potassium rubidium cadmium phosphide (K₃RbCdP₂) (R3m) / PET-MAD-S 1.6 (machine-learned potential) / enthalpy of formation: -0.48 eV per atom
Y-Ir-Ag-In compound Y₃Ir₂AgIn₃ (P6̄2m), P = 2 GPa / LDA / DOS within ~0.2 eV of E_F: 0.650 states/eV per atom
platinum mercury fluoride (PtHgF₆) (R3̄), [0001] axis strained uniaxially by -1.6% / r2SCAN / strain-induced change in total energy: 0.329 meV per atom / axial stress under uniaxial loading (tensile positive): -0.418 GPa
fergusonite lutetium tantalate (C2/c), +1% (001) biaxial strain / HSE06 / calculated direct band gap: 5.901 eV / directionally averaged hole effective mass (harmonic mean): 1.755 m₀ / strain-induced change in total energy: 1.828 meV per atom / average in-plane stress (tensile positive): 2.533 GPa